Calculated properties

DFT-r2SCAN gives CeTb3Se6 (space group R3) an E_form of -2.2 eV atom⁻¹.
DFT-r2SCAN gives W2Ge (space group P4/mmm) an E_form of 0.1 eV atom⁻¹.
DFT-r2SCAN predicts that Li2BiNbO6 (space group R3, rhombohedral) has a magnetic moment per atom of 0.0 μB per atom.
DFT-r2SCAN predicts that Ba5Ge2Te2 (space group Cmce, orthorhombic) has a magnetic moment per atom of 0.0 μB per atom.
DFT-r2SCAN predicts that Mg9W12(OH)2S24IBr9Cl6 (space group P3, trigonal) has an E_form of -1.3 eV atom⁻¹.
DFT-r2SCAN gives MnNi2Pt3 (space group P4/mmm, tetragonal) (remark: the magnetic order is undecided) a maximum on-site magnetic moment of 3.94 μ_B, a μ0M of 0.18 T, a Fermi-level spin polarization magnitude of 17 % and a lowest energy among non-FM spin configurations, referenced to FM of -1 meV per magnetic atom.
r2SCAN+rVV10 predicts that TiSn2O4 (space group Pbam, orthorhombic) has a mean atomic volume of 15 Å^3/atom.
r2SCAN+rVV10 predicts that SrFeN2 (space group P-1, triclinic) has a B0 of 92 GPa.